Ru$_3$PtGeSi$_3$, slab model of the (110) surface, about 11 Å thick, with Ga for the outermost Si by HISS => work function 4.84 eV
SrRuSi$_2$, slab model of the (010) surface, about 8 Å thick (on the ordered crystal's own axes), with Os for the outermost Ru by HSE => work function 3.67 eV
Hf2Ta2S4Te3Se, sheet by r²SCAN (remark: doubtful) => work function 4.82 eV
Mg3La2Zn3 (R3m), (11-20) surface, 12.5 Å film by WC => work function 2.73 eV